First-principles data

PBEsol on r2SCAN geometries run on RuTi (space group Pm-3m), La migration by the vacancy mechanism, on Ti's site, paired with a vacancy of Ti, rich limits set by the pure elements or spontaneous vacancies, ignoring other compounds (remark: the same calculation in r2SCAN missed its lab check; an upper bound; diffusion in real samples may be far faster) finished: activation energy of diffusion with equilibrium vacancies (Ru-rich) = 4.32 eV, activation energy of diffusion with equilibrium vacancies (Ti-rich) = 5.83 eV
DD-r2SCAN run on low quartz (silicon(IV) oxide), Cuᵢ-C_O, net magnetization 1 μB (q = 0), 0 μB (q = -1), metastable geometry for q = 0 (remark: one vibration describes it poorly; such barriers missed their lab check, and real ones can be far lower) finished: Marcus capture barrier (electron capture at charge 0) = 1.52 eV